A Ga atom (bonded to 4 O; 3.16 Å from the defect) at an O vacancy holding one H (charge -1; as H on metal; the missing O was bonded to 3 Ga; nearest metals Ga at 1.5 Å, Ga at 1.8 Å, Ga at 2.2 Å, Ga at 3.3 Å and Ga at 3.4 Å) in glassy Ga2O3 was studied in DFT (r2SCAN) (remark: such values missed their lab check; a learned potential made the glass; metals trap two of the electrons), where its ⁷¹Ga quadrupole coupling constant (C_Q) equals -25.7 MHz and its electric-field-gradient (EFG) asymmetry η equals 0.71.

A Ga atom (bonded to 4 O; 3.99 Å from the defect) at an O vacancy holding one H (charge +1; as H on metal; the missing O was bonded to 3 Ga; nearest metals Ga at 1.6 Å, Ga at 1.9 Å, Ga at 3.0 Å, Ga at 3.2 Å and Ga at 3.6 Å) in amorphous Ga-Zn-O with Ga:Zn = 5:1 was studied in LAK on r2SCAN geometries (remark: such values missed their lab check; a learned potential made the glass; includes a lasting rearrangement of the glass), where its ⁷¹Ga quadrupole coupling constant (C_Q) equals 18.2 MHz.

A Ga atom (bonded to 4 O; 3.58 Å from the defect) at an O vacancy with one H 3.0 Å away (charge -1; as H on metal; the missing O was bonded to 2 Ga and 2 Zn; the metals nearest to the vacant site are Ga at 1.1 Å, Ga at 1.7 Å, Zn at 2.5 Å, Ga at 3.2 Å and Zn at 3.4 Å) in amorphous Ga-Zn-O with Ga:Zn = 2:1 was studied in LAK on r2SCAN geometries (remark: such values missed their lab check; a learned potential made the glass; metals trap two of the electrons; includes a lasting rearrangement of the glass), where its ⁷¹Ga quadrupole coupling constant (C_Q) equals 22.6 MHz.

Within HSE06 on r2SCAN geometries, a Ga atom (bonded to 4 O; 2.89 Å from the defect) at an O vacancy with one H 4.1 Å away (charge +1; as H on metal; the missing O was bonded to 3 Ga; the metals nearest to the vacant site are Ga at 2.2 Å, Ga at 2.6 Å, Ga at 2.9 Å, Ga at 3.1 Å and Ga at 3.1 Å) in amorphous In-Ga-O with In:Ga = 1:5 (remark: such values missed their lab check; a learned potential made the glass) is found to have a ⁷¹Ga quadrupole coupling constant (C_Q) of 15.2 MHz.

A Ga atom (bonded to 4 O; 3.62 Å from the defect) at interstitial H (charge +1; as a hydroxyl; nearest metals Ga at 2.6 Å, Ga at 2.6 Å, In at 2.7 Å, Zn at 2.8 Å and Ga at 2.8 Å) in amorphous In-Ga-Zn oxide (In:Ga:Zn = 2:3:1) was studied in HSE06 on r2SCAN geometries (remark: such values missed their lab check; a learned potential made the glass; includes a lasting rearrangement of the glass), where its ⁷¹Ga quadrupole coupling constant (C_Q) equals 21.0 MHz.

A Ga atom (bonded to 4 O; 2.86 Å from the defect) at interstitial H (charge +1; as a hydroxyl; nearest metals Ga at 2.3 Å, Ga at 2.4 Å, In at 2.8 Å, Ga at 2.9 Å and In at 3.0 Å) in non-crystalline In–Ga–Zn oxide with [In]:[Ga]:[Zn] = 1:2:1 was studied in HSE06 on r2SCAN geometries (remark: such values missed their lab check; a learned potential made the glass; includes a lasting rearrangement of the glass), where its ⁷¹Ga quadrupole coupling constant (C_Q) equals -15.3 MHz.